GaO6Sc3 (Cmc21, #36)
functional: DFT-r2SCAN
largest electro-optic tensor element r_ij: 2.84 pm/V
max. electro-optic FOM (n³r): 27.2 pm/V
maximum electro-optic figure of merit n³r/ε (ε along the field): 1.65 pm/V

CoLa2O10Ti3 (I-4m2, #119)
functional: r2SCAN+U
remark: without LO-TO splitting
highest Γ-point phonon frequency: 824 cm^-1